Computed values

According to rev-vdW-DF2, HgN6 (P21/c) (remark: doubtful) has a CBM effective mass of 6.67 m_0. At the rMS-RPBEl level, ordered Ba1.5Sr0.5GeO3 (P-3m1) (-2% isotropic strain within the (10-10) plane) (remark: doubtful) shows a CBM effective mass of 1.25 m_0.